First-principles data

bare Ru(0001) versus amorphous SiO2 with 4.1 OH per nm², initial uptake of HfI4 after the inhibitor butanal (100 Pa; a layer with a one-molecule gap in each cell wherever it stays), precursor at 10 Pa / transition-state theory on rev-vdW-DF2//r²SCAN+rVV10 (no better than guessing on published processes) (remark: this method missed its lab check on sticking probabilities; first steps on ideal surfaces, not a film's selectivity; one patch of a glass that a learned potential made; the reference surface relaxed to a lower form; the slab has a lower form; this approach missed its lab check on selectivity; uptake on Ru(0001) may be too high) / log10 of the uptake rate on Ru(0001) over that on SiO2 (150 °C): 0.0 / log10 of the uptake rate on Ru(0001) over that on SiO2 (250 °C): 0.0 / log10 of the uptake rate on Ru(0001) over that on SiO2 (350 °C): 0.2